Calculated properties

HISS gives near-interface V_O, amorphous HfO2 on 1L WSe2 (2.5 Å deep in the a-HfO2 layer measured from interface 1, bonded to 3 Hf) (remark: one site in one model; one charge is only metastable; the defect moves or rebonds away from this site; a lower structure may be missing; the same calculation in HSE06 missed its lab check) a defect level (+2/+1) above the valence band edge of monolayer WSe2 of 2.40 eV and a defect level (+2/0) above the valence band edge of monolayer WSe2 of 2.02 eV.